First-principles data

orthorhombic AlZnFe in #42
functional: MACE-MPA-0 (machine-learned potential)
volume: 13.0 Å³/atom